With DFT (PBE), we obtain for Mg8Si3Ge (Pm-3m) (remark: doubtful: so small a gap may close between the k-points) a theoretical band gap of 0.1 eV.

Calculations on cristobalite-type BPO4 (I-4) (+1% biaxial strain in the (110) plane) with DFT (PBEsol) yield a theoretical band gap of 7.3 eV.